ordered Cd0.5Zn0.5TiO3 (R3, no. 146), +1% (0001) biaxial strain by GGA-PBEsol (remark: doubtful) -> hole mass (harmonic mean over directions) 1.839 m_e
YAl3O6 (R3) by GGA-PBEsol -> energy of formation -3.2 eV/atom
Zr3Cu4Ga2 (P-62m, no. 189) by SevenNet-0 (machine-learned potential) (remark: without LO-TO splitting) -> top optical phonon 208 cm-1
cubic K2TeCl6 (Fm-3m, no. 225) by LDA (remark: without LO-TO splitting) -> top optical phonon 305 cm-1; vs expt.: K2TeCl6 (phase not stated): highest zone-centre phonon = 301 cm⁻¹ (Raman-active A1g Te-Cl stretch, IR and Raman)
CaCdZnS3 (P3m1, no. 156), -2% (0001) biaxial strain by HSE -> calculated band gap 2.4 eV
GeSc4Te7 (P-3m1, no. 164), +0.8% (0001) biaxial strain by GGA-PBE -> hole mass (harmonic mean over directions) 0.433 m_e
CuGaSe2 (P6_3/mmc, no. 194), biaxially strained by +3% in the (0001) plane, cell otherwise fixed by GGA-PBEsol (remark: doubtful) -> density of states within about 0.2 eV of the Fermi level 0.041 states/eV per atom
Bi2Pd (I4/mmm, no. 139), uniaxial [110] strain of -3.6% by r²SCAN+rVV10 (remark: without LO-TO splitting) -> top optical phonon 102 cm-1